First-principles data

Formula & Case & Functional & Remark & Result \\
\hline
La$_2$Si$_2$O$_7$ (amorphous) & reaction Si-O + NH3 → Si-NH2 + H-O of one molecule with one Si-O bond, at a 1.61 Å scissile bond chosen as representative, where the attacked silicon has 4 O ligands and the leaving oxygen binds 1 Si and 2 La at 95° and 139° to the bond & PBE0-D3(BJ) on r²SCAN+rVV10 geometries & the same calculation in r2SCAN+rVV10 missed its lab check on reaction energies; a learned potential made the glass; other bonds change too; the search is unsure in glasses with a metal; the attacked bond doesn't fully break & Δ$_r$E relative to the infinitely separated molecule and glass, negative if exoergic 0.79 eV \\
dissociation of adsorbed Hf(NH$_3$)Br$_2$ into adsorbed Hf(NH$_2$)Br$_2$ and H on the Hf/N-terminated HfN(100) surface & - & r²SCAN+rVV10//rev-vdW-DF2 & this method puts whole depositions too far uphill & surface reaction energy ΔE, each adsorbate in its own cell -1.34 eV \\
the reaction N2H4* → 2 NH2* on Ru(10-15) precovered with 2.2 tmm per nm² & 1.35 nm² cell, tmm: trimethylenemethane & rev-vdW-DF2 & not checked against measurements; the layer rearranges into a lower form than its reference; the layer has a lower arrangement that the search missed; the search may have missed a lower arrangement of the layer & surface reaction energy ΔE, each adsorbate in its own cell -2.48 eV \\
dissociation of adsorbed SiBr$_2$I into SiBr$_2$* and I* on Si-terminated Mo$_5$Si$_3$(110) & - & optB88-vdW//rev-vdW-DF2 & not checked against measurements & surface reaction energy ΔE, each adsorbate in its own cell -1.09 eV \\
the reaction NO* → N* + O* on Pt(111) & - & optB88-vdW//rev-vdW-DF2 & not checked against measurements & surface reaction energy ΔE, each adsorbate in its own cell -0.05 eV \\
hydroxylated monoclinic HfO$_2$(-111) with 2.3 terminal OH, 2.3 bridging OH and 2.3 H$_2$O per nm² & reaction O-H* + SiH2(NEt2)2 → O-SiH2(NEt2)* + HNEt2 (first ligand exchange), 1.31 nm² supercell & ωB97M-V//r²SCAN+rVV10 & not checked against measurements; other bonds change too & reaction energy from separated reactants to separated products -0.42 eV; reaction energy excluding product desorption (separated reactants to adsorbed products) -0.88 eV; E$_{des}$ of the gaseous product 0.46 eV \\
dissociation of adsorbed CH$_3$CC into CH$_2$CC* and H* on Al-terminated Ni$_2$Al$_3$(10-11) & - & rev-vdW-DF2 & not checked against measurements & surface reaction energy ΔE, each adsorbate in its own cell -0.05 eV \\
hydroxylated α-cristobalite SiO$_2$(101) (single silanols, 4.9 OH/nm²) & reaction O-Al(NMe2)2* + NH3 → O-Al(NH2)(NMe2)* + HNMe2 (co-reactant's ligand exchange; following O-H* + Al(NMe2)3 → O-Al(NMe2)2* + HNMe2; the grafted Al is bonded to one O and one OH of the surface), cell area 1.63 nm² & HSE06-D3(BJ)//r²SCAN+rVV10 & not checked against measurements & reaction energy from separated reactants to separated products 0.77 eV; ΔE from infinitely separated reactants to infinitely separated products for the best of the sites tested -0.02 eV; energy change on going from infinitely separated reactants to surface-bound products, before any desorb -1.10 eV; desorption energy E$_{des}$ of the gaseous product 1.87 eV \\
elementary step *SiH$_3$N(CH$_3$)$_2$ → *SiH$_2$N(CH$_3$)$_2$ + *H on the Ni/Si-terminated (010) facet of NiSi in the cell setting with b < a < c & - & optB88-vdW//rev-vdW-DF2 & not checked against measurements & surface reaction energy ΔE, each adsorbate in its own cell -0.73 eV \\
the reaction SiH2I2* → SiH2I* + I* on Si-terminated NbSi2(10-12) precovered with 3.9 N(CH3)2 per nm² & 1.53 nm² cell & rev-vdW-DF2 & not checked against measurements; an adsorbed state may be short-lived; it may split as it lands; the layer rearranges into a higher form than its reference, and a lower one may exist & surface reaction energy ΔE, each adsorbate in its own cell -1.08 eV \\
Al(CH$_3$CH(CH$_2$)CH$_3$)2(ads) + ZrCl$_4$(ads) → Al(CH$_3$CH(CH$_2$)CH$_3$)2Cl(ads) + ZrCl$_3$(ads) on Al-terminated D0₂₃-ZrAl$_3$(110) & - & optB88-vdW//rev-vdW-DF2 & this method puts whole depositions too far uphill & surface reaction energy ΔE, each adsorbate in its own cell 0.58 eV \\
cleavage of adsorbed SiH$_2$Cl$_2$ to adsorbed SiHCl$_2$ plus adsorbed H on Ni-terminated δ-Ni$_2$Si(100) (b < a < c) precovered to 22.9 Ni per nm² & supercell area of 1.05 nm² & optB88-vdW//rev-vdW-DF2 & not checked against measurements; an adsorbed state may be short-lived; it may split as it lands & surface reaction energy ΔE, each adsorbate in its own cell -1.76 eV \\
H$_2$* → 2 H* on the (100) facet of RuAl, Al-terminated and precovered with 14.9 Al per nm² & supercell area of 1.07 nm² & RPBE//rev-vdW-DF2 & not checked against measurements; the layer is metastable & surface reaction energy ΔE, each adsorbate in its own cell -0.10 eV \\
InF$_3$ surface with (01-12) orientation & ligand transfer F* + BCl3 → Cl* + BFCl2, which hands Cl to a top In atom (originally bonded to 6 F; already with 2 Cl in place of as many F), 1.17 nm² supercell & r²SCAN+rVV10 & not checked against measurements; other bonds change too; the product has a lower form & reaction energy from the separated reactants to the separated products 0.05 eV; desorption energy (E$_{des}$) of the gas-phase product 1.31 eV \\
Si(100)-2×1 with the dangling bond of every dimer atom saturated by one Cl & etch step Cl(g) → Cl (on the site's own Si and its neighbour Si), with the surface's Si-Si (the named bond) parted (the first reaction of Cl• near the Si-Si dimer bond of (*Si)2(*SiCl)SiCl; doped with As; As in place of a subsurface Si, two bonds from the site), cell area 1.18 nm² & HSE06-D3(BJ)//r²SCAN+rVV10 & not checked against measurements; a state is metallic, and so sensitive to the k-mesh; for very heavy doping, and the dopant's effect is uncertain by about 0.1 eV; its electronic state is in doubt; without the halogen atom's spin-orbit coupling & reaction energy from separated reactants to product -2.41 eV \\
Zr$_2$Al$_2$O$_7$ (amorphous) & reaction Zr-O + NH3 → Zr-NH2 + H-O of one molecule with one Zr-O bond, for one 2.17 Å bond chosen for a low-energy transition state, attacked Zr bonded to 7 O, leaving O bonded to 1 Al and 2 Zr at 99° and 138° to that bond & r²SCAN+rVV10 & this method missed its lab check on reaction energies; a learned potential made the glass; other bonds change too; the search is unsure in glasses with a metal; the attacked bond doesn't fully break & Δ$_r$E relative to the infinitely separated molecule and glass, negative if exoergic 0.66 eV \\
Si$_2$N$_2$O (amorphous) & reaction Si-O + CH3OH → Si-OCH3 + H-O of one molecule with one Si-O bond, representative scissile bond of 1.64 Å, attacked Si center bearing 1 O and 3 N, departing O 2-fold coordinated by Si with a bond angle of 128° & rev-vdW-DF2 on r²SCAN+rVV10 geometries & the same calculation in r2SCAN+rVV10 missed its lab check on reaction energies; a learned potential made the glass; other bonds change too; the attacked bond doesn't fully break & Δ$_r$E relative to the infinitely separated molecule and glass, negative if exoergic 1.97 eV \\
elementary step SiHCl$_3$* → SiHCl$_2$* + Cl* on the Si termination of tetragonal MoSi$_2$(112) at 6.5 nm⁻² Br precoverage & supercell area of 1.24 nm² & optB88-vdW//rev-vdW-DF2 & not checked against measurements; the surface itself rearranges; the layer rearranges into a lower form than its reference; the layer rearranges into a higher form than its reference, and a lower one may exist; the layer has a lower arrangement that the search missed & surface reaction energy ΔE, each adsorbate in its own cell 0.23 eV \\
CH$_3$CH$_2$I* → C$_2$H$_5$* + I* on Mo(110) precovered with 10.7 O/nm² & supercell area of 1.12 nm² & RPBE//rev-vdW-DF2 & not checked against measurements; the layer has a lower arrangement that the search missed & surface reaction energy ΔE, each adsorbate in its own cell -0.90 eV \\
Al(111) surface, no adsorbates or surface termination groups & reaction F* + BF2* → BF3 (ligand's removal by a reducing agent's fragment; following BF3 → BF2* + F*; the grafted B is bonded to one Al of the surface), 1.10 nm² supercell & r²SCAN+rVV10 & not checked against measurements & E$_{rxn}$ to fully separated products -0.17 eV; reaction energy, final state = products on the surface before desorption -0.05 eV \\
elementary step CH$_3$OH* → CH$_3$* + OH* over Ir(211) in the presence of 9.1 preadsorbed CO species per nm² & supercell area of 1.09 nm² & rev-vdW-DF2 & not checked against measurements & surface reaction energy ΔE, each adsorbate in its own cell 0.43 eV \\
the reaction Al(iPr-amd)(CH3)2* → Al(CH3)2* + iPr-amd* on Al-terminated NiAl(100) & iPr-amd: N,N'-diisopropylacetamidinate & r²SCAN+rVV10//rev-vdW-DF2 & this method puts whole depositions too far uphill & surface reaction energy ΔE, each adsorbate in its own cell -0.40 eV \\
chlorine transfer from adsorbed SiH$_3$Cl to the Si-terminated HfSi(210) surface (b < c < a setting) to form adsorbed SiH$_3$ & - & rev-vdW-DF2 & not checked against measurements & surface reaction energy ΔE, each adsorbate in its own cell -0.42 eV \\
a-C:H with a hydrogen content of 36 at.% (simulation cell C$_{96}$H$_{54}$) & reaction C=C + HBr → C(Br)-CH of one molecule with one C=C bond, at a representative 1.32 Å double bond between two C, attacked C bonded to 3 C, the second C to 3 C at angles of 116° and 126° to the bond & rev-vdW-DF2 on r²SCAN+rVV10 geometries & the same calculation in r2SCAN+rVV10 missed its lab check on reaction energies; the glass is a bond-switching model & Δ$_r$E relative to the infinitely separated molecule and glass, negative if exoergic 1.78 eV \\
adsorbate-free AlN(10-10) & reaction Ga(CH3)3(g) → Ga(CH3)2* + CH3* (dissociative adsorption; Ga(CH3)2 goes to the N atom and CH3 to the Al atom) at two top atoms that face each other across a trough (bare Al and bare N), 1.23 nm² supercell & ωB97M-V//r²SCAN+rVV10 & not checked against measurements & reaction energy relative to the separated reactants -2.55 eV \\
amorphous As2Se3 & reaction Se-Se + H2O → Se-OH + H-Se of one molecule with one Se-Se bond, at one 2.36 Å bond picked as typical, with the attacked Se bonded to 1 Se and 1 As, and the leaving Se to 1 Se and 1 As at an angle of 108° to the bond & r²SCAN on r²SCAN+rVV10 geometries & the same calculation in r2SCAN+rVV10 missed its lab check on reaction energies; a learned potential made the glass & Δ$_r$E relative to the infinitely separated molecule and glass, negative if exoergic 1.39 eV \\
InGaZnO$_4$ (amorphous) & reaction Ga-O + CH3OH → Ga-OCH3 + H-O of one molecule with one Ga-O bond, one reaction site chosen for a low transition state: 1.91 Å bond, attacked Ga 5-fold coordinated by O, leaving O linked to 2 Ga and 1 In, making angles of 104° and 105° with the bond & rev-vdW-DF2 on r²SCAN+rVV10 geometries & the same calculation in r2SCAN+rVV10 missed its lab check on reaction energies; a learned potential made the glass; other bonds change too; the search is unsure in glasses with a metal & Δ$_r$E relative to the infinitely separated molecule and glass, negative if exoergic 0.88 eV \\
H-transfer step from adsorbed CH$_2$CH(O)CCH to the Rh(100) surface, CH$_2$CH(O)CCH* → CHCCH(CH)O* + H* & - & optB88-vdW//rev-vdW-DF2 & not checked against measurements & surface reaction energy ΔE, each adsorbate in its own cell 0.06 eV \\
Al$_3$O$_3$N (amorphous) & reaction Al-O + NH3 → Al-NH2 + H-O of one molecule with one Al-O bond, one site selected as typical, initial bond length 1.86 Å, attacked Al linked to 5 O and 1 N, leaving-group O to 3 Al at 129° and 140° to the bond being broken & rev-vdW-DF2 on r²SCAN+rVV10 geometries & the same calculation in r2SCAN+rVV10 missed its lab check on reaction energies; a learned potential made the glass; other bonds change too; the search is unsure in glasses with a metal; includes a lasting rearrangement of the glass & Δ$_r$E relative to the infinitely separated molecule and glass, negative if exoergic 2.58 eV \\
non-crystalline SiOCN with 11 atom % H (represented by Si$_{40}$O$_{40}$N$_{18}$C$_{10}$H$_{14}$) & reaction Si-N + H2S → Si-SH + H-N of one molecule with one Si-N bond, one representative 1.81 Å bond, attacked Si coordinated by 2 O and 2 N, leaving N by 3 Si at 106° and 127° to that bond & r²SCAN on r²SCAN+rVV10 geometries & the same calculation in r2SCAN+rVV10 missed its lab check on reaction energies; the glass is a bond-switching model & Δ$_r$E relative to the infinitely separated molecule and glass, negative if exoergic 1.63 eV \\
reaction AlH$_2$(acac)* → AlH(acac)* + H* on Co(0001) & acac: acetylacetonate & rev-vdW-DF2 & this method puts whole depositions too far uphill & surface reaction energy ΔE, each adsorbate in its own cell -0.89 eV \\
CH$_3$CC* → CH$_2$CC* + H*, Al/Cu-terminated θ-CuAl$_2$(101) & - & rev-vdW-DF2 & not checked against measurements & surface reaction energy ΔE, each adsorbate in its own cell 0.13 eV \\